At the r2SCAN level, a nanosheet of PbO shows an E_vac − E_CBM of 1.83 eV. At the optB88-vdW level, NaLiNb2O6 in R3 shows a mean atomic volume of 11.7 Å^3/atom. According to LDA, spinel Rh2MnO4 has a highest spin magnetic moment among all atomic sites of 4.270 μ_B. According to PBE+U, Ni9GdGe2 in I41/amd has a formation energy per atom of -0.33 eV per atom. According to PBEsol+U, rhodochrosite (MnCO3) in R-3c (remark: not the ground state) has a highest spin magnetic moment among all atomic sites of 4.661 μ_B. In the lab, MnCO3 (R-3c) shows an ordered moment of 5 μB (calcite, for Mn). According to MACE-MPA-0 (machine-learned potential), NiCoGeSi in Pm has a compression modulus of 158 GPa. At the PBEsol level, MnWO4 in Cmmm shows a calculated bandgap energy of 0.00 eV. According to RPBE, ordered Sn0.5Ge0.25Si0.25O2 in C2 (under uniaxial strain of +3% in the [100] direction) has an energy relative to the unstrained structure of 0.865 meV per atom and a σ_uniaxial (tensile > 0) of 0.569 GPa. At the r2SCAN level, ordered Ga0.5Al0.5N in Pmn21 shows a formation energy per atom of -1.11 eV per atom. According to r2SCAN, Ni3SO6 in R3 (FM state) has a net spin moment of 0.60 μB per atom. According to PBEsol, In2CuAuO4 in C2/m (-2.4% strain along the [100] axis, no transverse cell relaxation) has a mean NN distance of 1.966 Å, a shortest bond length from In to its first coordination sphere of 2.158 Å and a longest In–X distance (X = first-shell neighbor) of 2.177 Å. According to PET-OMat-S (machine-learned potential), W3NbSe8 in P-6m2 (remark: doubtful: it includes the strain energy of another functional's geometry) has a formation energy per atom of -0.59 eV per atom.